First-principles data

Within HSE06, Rb8K4As3P (Imm2) is found to have an average distance d_avg from P to the 11 nearest atoms of 3.659 Å.